Computed values

CsKTe3 [Pmmm]
functional: GGA-PBE
net moment: 0.00 μB/atom